1. Ga2SeS2 (Cm, No. 8): DFT-LDA energy of mixing from Ga2S3 and Ga2Se3 in the Cm structure 4.307 meV/atom